According to DFT (PBEsol), intermetallic TiVRh2 in P4/mmm, tetragonal has an average volume per atom of 13.9 A^3/atom.
At the HSEsol level, ZnAl2SeTe3 in P1 shows an average volume per atom of 28.3 A^3/atom.
At the MACE-MPA-0 (machine-learned potential) level, ordered Hf0.8Ti0.2C in I4/m, tetragonal shows an average volume per atom of 12.2 A^3/atom.
According to PET-OMat-S (machine-learned potential), the calcium manganese fluoride CaMnF6 in C2/m, monoclinic has an average volume per atom of 16.4 A^3/atom.
At the r2SCAN meta-GGA level, intermetallic MnAu8Cu2 in C2/m, monoclinic shows an average volume per atom of 16.3 A^3/atom.
At the PET-MAD-S 1.6 (machine-learned potential) level, Nb2Pt3 in Immm shows an average volume per atom of 16.1 A^3/atom.
At the SevenNet-l3i5 (machine-learned potential) level, NdIrInAl2Ga2 in P-4m2 shows an average volume per atom of 19.9 A^3/atom.
According to r2SCAN meta-GGA, AlScAgLiSe4 in I-4, tetragonal has an average volume per atom of 25.4 A^3/atom.